Calculated properties

## monoclinic BiCuO2 [P2_1/m]
r2SCAN+U+rVV10 results
shear modulus: 23 GPa
Young's modulus: 59 GPa

## cubic NbOsSb [F-43m]
hybrid DFT (HSE06) results
calculated least direct gap: 2.25 eV
calculated band gap with spin-orbit coupling: 0.89 eV